DFT results

Q: What does optB88-vdW//rev-vdW-DF2 give for the reaction Rh(Me-amd)* → Rh(CH3NC(CH2)NCH3)* + H* on Si-terminated MnP-type RhSi(011) (axes b < a < c) (Me-amd: N,N'-dimethylacetamidinate) (remark: the same calculation in rev-vdW-DF2 missed its lab check)?
A: The E_a from the adsorbed reactant is 1.34 eV.